Relaxed structures from a DFT study of Te on P's site at the Ga core of the Lomer edge dislocation in GaP (F-43m)

They can include metastable forms and reference structures, such as a clean host or a free molecule. Learned potentials proposed many of the starting structures, and made any amorphous part.

The defect in the dipole's cell (Ga280P279Te, charge +1), relaxed in r2SCAN:
560
Lattice="19.1433 -19.3605 -1.9294 19.1434 19.3605 1.9258 0 0 15.4207" pbc="T T T"
Ga 19.112 -17.312 -0.002
P 17.334 -15.864 -0.002
P 21.115 -15.904 -0.002
Ga 19.655 -11.769 -0.002
Ga 23.5 -11.781 -0.002
Ga 15.907 -11.67 -0.001
Ga 12.145 -11.506 -0.001
P 21.591 -10.383 -0.003
P 25.493 -10.44 -0.003
P 10.207 -10.255 -0.001
P 14.077 -10.261 -0.001
P 17.82 -10.336 -0.002
Ga 8.297 -6.419 -0.002
Ga 12.121 -6.417 -0.001
Ga 15.873 -6.312 -0.002
Ga 19.592 -6.218 -0.002
Ga 23.449 -6.202 -0.003
Ga 27.378 -6.119 -0.003
Ga 31.32 -6.124 -0.003
P 10.208 -5.163 -0.002
P 6.459 -5.029 -0.002
P 13.957 -5.027 -0.002
P 17.658 -4.841 -0.002
P 21.468 -4.825 -0.002
P 25.354 -4.767 -0.003
P 33.343 -4.773 -0.003
P 29.349 -4.654 -0.003
Ga 9.009 -1.222 -0.021
Ga 11.429 -1.202 -0.002
Ga 1.425 -0.758 -0.017
Ga 5.329 -0.81 0.007
Ga 15.102 -0.799 -0.003
Ga 18.951 -0.716 -0.002
Ga 22.832 -0.669 -0.002
Ga 35.854 -0.678 -0.005
Ga 26.78 -0.573 -0.003
Ga 31.91 -0.577 -0.004
P 18.772 -18.658 1.929
Ga 21.386 -14.554 1.942
Ga 17.576 -14.508 1.928
P 23.383 -13.162 1.945
P 19.54 -13.137 1.926
P 15.834 -12.993 1.927
Ga 10.208 -8.966 1.927
Ga 14.068 -8.968 1.926
Ga 17.823 -8.996 1.926
Ga 21.597 -8.989 1.926
Ga 25.485 -9.009 1.931
Ga 29.352 -9.023 1.926
P 8.273 -7.706 1.927
P 12.142 -7.706 1.926
P 15.947 -7.626 1.926
P 19.688 -7.588 1.925
P 23.529 -7.606 1.926
P 27.418 -7.557 1.926
Ga 10.209 -3.886 1.927
Ga 6.583 -3.727 1.927
Ga 13.843 -3.722 1.926
Ga 17.469 -3.485 1.925
Ga 21.286 -3.451 1.925
Ga 25.222 -3.369 1.925
Ga 33.47 -3.376 1.924
Ga 29.346 -3.221 1.925
P 8.451 -2.429 1.926
P 11.967 -2.436 1.927
P 4.918 -2.141 1.927
P 15.5 -2.133 1.926
P 19.286 -2.066 1.926
P 23.144 -2.031 1.925
P 35.549 -2.039 1.924
P 27.151 -1.926 1.925
P 31.544 -1.929 1.924
Ga 8.129 1.668 1.927
Ga 3.599 1.836 1.927
Ga 12.611 1.814 1.926
Ga 16.545 2.008 1.926
Ga 20.394 2.058 1.925
Ga 24.174 2.119 1.925
Ga 34.504 2.115 1.924
Ga 27.696 2.576 1.925
Ga 30.991 2.575 1.925
P 10.275 2.984 1.927
Te 5.972 3.306 1.927
P 14.445 3.332 1.926
P 18.381 3.44 1.926
P 22.194 3.492 1.926
P 25.755 3.772 1.925
P 32.932 3.773 1.925
P 29.345 4.122 1.925
Ga 8.267 7.446 1.927
Ga 12.147 7.417 1.926
Ga 16.067 7.554 1.926
Ga 19.903 7.587 1.926
Ga 23.65 7.689 1.925
Ga 27.412 7.854 1.925
P 10.212 8.89 1.927
P 14.065 8.901 1.926
P 17.965 8.97 1.926
P 21.737 9.023 1.925
P 25.48 9.099 1.925
Ga 23.686 13.045 1.925
Ga 16.102 13.145 1.926
Ga 19.962 13.133 1.925
P 18.083 14.524 1.924
P 21.899 14.515 1.924
Ga 5.329 -0.81 3.847
Ga 19.157 -17.309 3.855
P 17.361 -15.869 3.854
P 21.175 -15.92 3.86
Ga 19.652 -11.767 3.857
Ga 23.479 -11.769 3.876
Ga 15.905 -11.669 3.855
Ga 12.145 -11.506 3.854
P 21.58 -10.37 3.86
P 25.492 -10.443 3.858
P 10.206 -10.255 3.854
P 14.076 -10.26 3.854
P 17.817 -10.335 3.854
Ga 8.297 -6.419 3.855
Ga 12.121 -6.417 3.854
Ga 15.873 -6.312 3.854
Ga 19.592 -6.218 3.853
Ga 23.449 -6.201 3.854
Ga 27.378 -6.118 3.854
Ga 31.32 -6.123 3.853
P 10.208 -5.163 3.855
P 6.459 -5.029 3.855
P 13.957 -5.027 3.854
P 17.657 -4.841 3.853
P 21.468 -4.825 3.853
P 25.354 -4.767 3.853
P 33.344 -4.773 3.852
P 29.35 -4.653 3.853
Ga 9.008 -1.222 3.874
Ga 11.429 -1.201 3.856
Ga 1.425 -0.758 3.872
Ga 15.101 -0.799 3.855
Ga 18.951 -0.716 3.853
Ga 22.832 -0.669 3.853
Ga 35.854 -0.678 3.853
Ga 26.78 -0.573 3.853
Ga 31.91 -0.577 3.852
P 7.454 0.501 3.871
P 12.999 0.504 3.858
P 3.48 0.605 3.904
P 16.9 0.663 3.854
P 20.772 0.712 3.853
P 24.657 0.786 3.853
P 34.035 0.782 3.853
P 28.227 1.296 3.852
P 30.466 1.294 3.852
Ga 10.227 4.449 3.876
Ga 14.273 4.712 3.856
Ga 18.166 4.806 3.854
Ga 21.976 4.852 3.853
Ga 25.658 5.093 3.853
Ga 33.039 5.093 3.853
Ga 29.349 5.368 3.853
P 8.283 6.012 3.875
P 12.172 5.97 3.855
P 16.155 6.159 3.854
P 20.016 6.22 3.854
P 23.721 6.366 3.853
P 27.417 6.573 3.853
P 31.282 6.573 3.852
Ga 14.072 10.334 3.854
Ga 17.959 10.359 3.854
Ga 21.734 10.361 3.853
Ga 25.49 10.39 3.853
P 16.025 11.743 3.854
P 23.61 11.732 3.853
P 12.141 11.8 3.854
P 19.867 11.767 3.853
Ga 18.257 15.893 3.853
Ga 22.084 15.865 3.853
P 20.259 17.276 3.853
Ga 6.176 4.874 4.062
P 18.785 -18.651 5.783
Ga 17.581 -14.508 5.781
Ga 21.395 -14.545 5.786
P 23.406 -13.195 5.783
P 19.541 -13.138 5.782
P 15.836 -12.995 5.781
Ga 10.207 -8.965 5.782
Ga 14.068 -8.968 5.781
Ga 17.822 -8.995 5.782
Ga 21.592 -8.983 5.787
Ga 25.484 -9.01 5.785
Ga 29.356 -9.018 5.786
P 8.273 -7.706 5.783
P 12.141 -7.705 5.782
P 15.946 -7.625 5.782
P 19.684 -7.583 5.783
P 23.528 -7.605 5.782
P 27.419 -7.555 5.782
Ga 10.215 -3.893 5.787
Ga 6.577 -3.727 5.785
Ga 13.843 -3.721 5.783
Ga 17.468 -3.484 5.781
Ga 21.286 -3.45 5.781
Ga 25.222 -3.368 5.78
Ga 33.472 -3.375 5.78
Ga 29.347 -3.22 5.78
P 8.455 -2.445 5.796
P 11.968 -2.435 5.785
P 4.923 -2.131 5.784
P 15.499 -2.132 5.783
P 19.286 -2.065 5.781
P 23.144 -2.031 5.78
P 35.551 -2.038 5.781
P 27.151 -1.925 5.78
P 31.545 -1.928 5.78
Ga 7.893 1.84 5.79
Ga 12.578 1.823 5.784
Ga 3.87 2.016 5.796
Ga 16.537 2.009 5.781
Ga 20.392 2.058 5.781
Ga 24.175 2.119 5.781
Ga 34.521 2.117 5.779
Ga 27.699 2.576 5.78
Ga 30.998 2.575 5.779
P 10.217 2.984 5.792
P 5.999 3.326 5.824
P 14.432 3.33 5.783
P 18.377 3.44 5.781
P 22.194 3.492 5.781
P 25.757 3.772 5.78
P 32.942 3.771 5.78
P 29.35 4.122 5.78
Ga 12.15 7.419 5.786
Ga 8.286 7.454 5.808
Ga 16.068 7.554 5.782
Ga 19.903 7.587 5.781
Ga 23.65 7.689 5.781
Ga 27.411 7.854 5.78
P 10.22 8.9 5.789
P 14.068 8.903 5.782
P 17.966 8.97 5.782
P 21.737 9.023 5.781
P 25.48 9.099 5.781
Ga 23.686 13.045 5.78
Ga 16.102 13.146 5.782
Ga 19.962 13.133 5.782
P 18.083 14.524 5.783
P 21.899 14.515 5.782
Ga 19.166 -17.302 7.708
P 17.364 -15.869 7.708
P 21.184 -15.92 7.708
Ga 19.655 -11.767 7.708
Ga 23.491 -11.792 7.708
Ga 15.907 -11.671 7.708
Ga 12.146 -11.507 7.709
P 21.59 -10.382 7.708
P 25.492 -10.448 7.708
P 10.207 -10.256 7.709
P 14.077 -10.262 7.708
P 17.819 -10.336 7.709
Ga 8.296 -6.418 7.711
Ga 12.122 -6.419 7.711
Ga 15.873 -6.311 7.709
Ga 19.589 -6.214 7.708
Ga 23.449 -6.199 7.708
Ga 27.378 -6.116 7.708
Ga 31.323 -6.12 7.708
P 10.21 -5.167 7.714
P 6.459 -5.029 7.713
P 13.956 -5.027 7.71
P 17.655 -4.838 7.709
P 21.467 -4.823 7.708
P 25.355 -4.765 7.708
P 33.346 -4.77 7.708
P 29.351 -4.652 7.708
Ga 9.002 -1.191 7.712
Ga 11.423 -1.193 7.71
Ga 5.33 -0.792 7.71
Ga 15.097 -0.795 7.71
Ga 1.462 -0.721 7.713
Ga 18.949 -0.715 7.709
Ga 22.831 -0.668 7.708
Ga 35.864 -0.674 7.707
Ga 26.781 -0.573 7.708
Ga 31.915 -0.575 7.707
P 7.431 0.517 7.708
P 12.993 0.51 7.712
P 3.521 0.661 7.714
P 16.898 0.664 7.709
P 20.771 0.713 7.708
P 24.657 0.786 7.708
P 34.043 0.784 7.707
P 28.23 1.296 7.708
P 30.47 1.295 7.707
Ga 10.212 4.46 7.717
Ga 6.156 4.727 7.737
Ga 14.268 4.714 7.711
Ga 18.164 4.806 7.709
Ga 21.976 4.851 7.708
Ga 25.659 5.093 7.708
Ga 33.041 5.093 7.707
Ga 29.35 5.368 7.707
P 8.252 5.98 7.714
P 12.17 5.971 7.711
P 16.153 6.158 7.709
P 20.016 6.22 7.708
P 23.721 6.365 7.708
P 27.417 6.572 7.708
P 31.283 6.572 7.707
Ga 14.073 10.335 7.71
Ga 17.96 10.359 7.71
Ga 21.734 10.361 7.708
Ga 25.49 10.39 7.708
P 16.026 11.744 7.71
P 23.61 11.733 7.709
P 12.144 11.803 7.711
P 19.867 11.767 7.709
Ga 18.257 15.892 7.714
Ga 22.093 15.871 7.709
P 20.258 17.273 7.724
P 18.785 -18.651 9.634
Ga 17.581 -14.507 9.635
Ga 21.395 -14.545 9.63
P 23.406 -13.195 9.632
P 19.541 -13.138 9.635
P 15.835 -12.995 9.636
Ga 10.207 -8.967 9.637
Ga 14.07 -8.971 9.636
Ga 17.823 -8.995 9.635
Ga 21.593 -8.983 9.629
Ga 25.484 -9.01 9.631
Ga 29.355 -9.018 9.629
P 8.272 -7.708 9.637
P 12.143 -7.71 9.636
P 15.947 -7.626 9.636
P 19.685 -7.584 9.633
P 23.529 -7.605 9.634
P 27.419 -7.556 9.633
Ga 10.209 -3.883 9.637
Ga 6.579 -3.718 9.637
Ga 13.84 -3.719 9.637
Ga 17.467 -3.483 9.637
Ga 21.286 -3.449 9.636
Ga 25.222 -3.367 9.635
Ga 33.475 -3.373 9.635
Ga 29.348 -3.22 9.635
P 8.452 -2.428 9.637
P 11.965 -2.431 9.637
P 4.92 -2.128 9.638
P 15.498 -2.131 9.637
P 19.285 -2.065 9.636
P 23.144 -2.031 9.636
P 35.555 -2.035 9.635
P 27.152 -1.925 9.635
P 31.548 -1.928 9.635
Ga 7.869 1.834 9.637
Ga 12.565 1.83 9.637
Ga 3.884 2.014 9.638
Ga 16.534 2.011 9.636
Ga 20.391 2.058 9.636
Ga 24.175 2.119 9.636
Ga 34.524 2.118 9.634
Ga 27.7 2.576 9.635
Ga 31 2.575 9.635
P 10.21 2.986 9.637
P 5.993 3.327 9.637
P 14.428 3.33 9.637
P 18.376 3.44 9.636
P 22.194 3.492 9.636
P 25.757 3.772 9.635
P 32.943 3.771 9.635
P 29.351 4.121 9.635
Ga 8.272 7.432 9.637
Ga 12.148 7.42 9.637
Ga 16.067 7.554 9.637
Ga 19.903 7.586 9.636
Ga 23.65 7.689 9.635
Ga 27.412 7.853 9.635
P 10.211 8.89 9.637
P 14.067 8.903 9.637
P 17.966 8.97 9.637
P 21.737 9.022 9.635
P 25.48 9.098 9.635
Ga 23.686 13.045 9.637
Ga 16.103 13.146 9.639
Ga 19.965 13.135 9.637
P 18.084 14.524 9.641
P 21.902 14.517 9.637
Ga 23.479 -11.769 11.54
Ga 6.156 4.727 11.537
Ga 19.157 -17.308 11.562
P 17.361 -15.869 11.563
P 21.175 -15.92 11.556
Ga 19.652 -11.767 11.56
Ga 15.906 -11.67 11.563
Ga 12.145 -11.507 11.564
P 21.58 -10.37 11.555
P 25.492 -10.443 11.557
P 10.206 -10.256 11.564
P 14.076 -10.261 11.564
P 17.817 -10.335 11.563
Ga 8.296 -6.419 11.563
Ga 12.123 -6.42 11.562
Ga 15.874 -6.312 11.563
Ga 19.592 -6.218 11.563
Ga 23.449 -6.201 11.561
Ga 27.378 -6.118 11.561
Ga 31.32 -6.123 11.562
P 10.21 -5.168 11.56
P 6.459 -5.029 11.561
P 13.957 -5.027 11.563
P 17.658 -4.841 11.563
P 21.468 -4.825 11.563
P 25.355 -4.767 11.562
P 33.344 -4.773 11.562
P 29.35 -4.653 11.562
Ga 9.002 -1.191 11.562
Ga 11.423 -1.193 11.564
Ga 5.33 -0.792 11.565
Ga 15.096 -0.795 11.563
Ga 1.462 -0.72 11.563
Ga 18.949 -0.715 11.564
Ga 22.831 -0.668 11.563
Ga 35.864 -0.674 11.562
Ga 26.781 -0.573 11.563
Ga 31.915 -0.575 11.562
P 7.431 0.517 11.566
P 12.993 0.51 11.562
P 3.521 0.661 11.562
P 16.898 0.664 11.563
P 20.772 0.713 11.563
P 24.657 0.786 11.564
P 34.043 0.784 11.562
P 28.23 1.296 11.563
P 30.47 1.295 11.563
Ga 10.212 4.46 11.557
Ga 14.268 4.714 11.563
Ga 18.164 4.806 11.564
Ga 21.976 4.851 11.563
Ga 25.659 5.093 11.563
Ga 33.041 5.093 11.562
Ga 29.35 5.368 11.563
P 8.252 5.98 11.56
P 12.17 5.971 11.563
P 16.153 6.158 11.564
P 20.016 6.22 11.564
P 23.721 6.365 11.563
P 27.417 6.572 11.563
P 31.283 6.572 11.562
Ga 14.072 10.334 11.564
Ga 17.96 10.359 11.564
Ga 21.734 10.36 11.563
Ga 25.49 10.389 11.563
P 16.025 11.742 11.564
P 23.61 11.73 11.563
P 12.144 11.803 11.562
P 19.868 11.767 11.564
Ga 18.267 15.902 11.564
Ga 22.094 15.874 11.564
P 20.272 17.29 11.564
P 18.772 -18.658 13.487
Ga 21.386 -14.554 13.474
Ga 17.576 -14.508 13.489
P 23.383 -13.162 13.471
P 19.54 -13.137 13.49
P 15.834 -12.994 13.491
Ga 10.208 -8.966 13.492
Ga 14.068 -8.968 13.492
Ga 17.823 -8.996 13.491
Ga 21.597 -8.989 13.49
Ga 25.485 -9.009 13.484
Ga 29.352 -9.023 13.489
P 8.273 -7.706 13.492
P 12.142 -7.706 13.492
P 15.947 -7.626 13.491
P 19.688 -7.588 13.491
P 23.529 -7.606 13.49
P 27.418 -7.557 13.489
Ga 10.216 -3.893 13.486
Ga 6.577 -3.727 13.49
Ga 13.843 -3.721 13.49
Ga 17.469 -3.485 13.49
Ga 21.287 -3.45 13.491
Ga 25.222 -3.368 13.49
Ga 33.471 -3.375 13.489
Ga 29.347 -3.221 13.49
P 8.455 -2.445 13.478
P 11.968 -2.435 13.489
P 4.923 -2.132 13.491
P 15.5 -2.133 13.489
P 19.286 -2.065 13.491
P 23.145 -2.031 13.491
P 35.55 -2.038 13.488
P 27.151 -1.926 13.49
P 31.545 -1.929 13.489
Ga 7.892 1.84 13.484
Ga 12.578 1.823 13.489
Ga 3.869 2.016 13.479
Ga 16.537 2.009 13.491
Ga 20.392 2.058 13.491
Ga 24.175 2.119 13.491
Ga 34.521 2.117 13.489
Ga 27.699 2.576 13.49
Ga 30.998 2.575 13.491
P 10.216 2.984 13.482
P 5.999 3.326 13.451
P 14.432 3.33 13.49
P 18.377 3.44 13.491
P 22.194 3.492 13.491
P 25.757 3.772 13.49
P 32.942 3.771 13.49
P 29.35 4.122 13.49
Ga 12.15 7.419 13.488
Ga 8.286 7.454 13.467
Ga 16.068 7.554 13.491
Ga 19.903 7.586 13.491
Ga 23.649 7.689 13.491
Ga 27.411 7.853 13.49
P 10.22 8.9 13.485
P 14.067 8.902 13.492
P 17.966 8.97 13.491
P 21.737 9.022 13.491
P 25.48 9.098 13.491
Ga 23.686 13.045 13.489
Ga 16.102 13.145 13.49
Ga 19.965 13.135 13.491
P 18.084 14.523 13.487
P 21.902 14.517 13.49
Ga 6.175 4.875 15.213
P 7.454 0.501 15.403
P 12.999 0.504 15.415
P 3.48 0.605 15.372
P 16.9 0.663 15.418
P 20.772 0.712 15.418
P 24.657 0.786 15.419
P 34.035 0.782 15.416
P 28.227 1.296 15.418
P 30.466 1.294 15.418
Ga 10.227 4.449 15.398
Ga 14.273 4.712 15.417
Ga 18.165 4.806 15.419
Ga 21.976 4.852 15.419
Ga 25.658 5.093 15.418
Ga 33.039 5.093 15.417
Ga 29.349 5.368 15.418
P 8.283 6.012 15.399
P 12.172 5.97 15.419
P 16.155 6.159 15.419
P 20.016 6.22 15.419
P 23.721 6.366 15.418
P 27.417 6.572 15.418
P 31.282 6.573 15.417
Ga 14.072 10.334 15.419
Ga 17.959 10.359 15.419
Ga 21.734 10.361 15.418
Ga 25.49 10.39 15.418
P 16.025 11.743 15.419
P 23.61 11.733 15.418
P 12.142 11.8 15.419
P 19.867 11.767 15.418
Ga 18.257 15.892 15.414
Ga 22.092 15.871 15.418
P 20.258 17.272 15.403
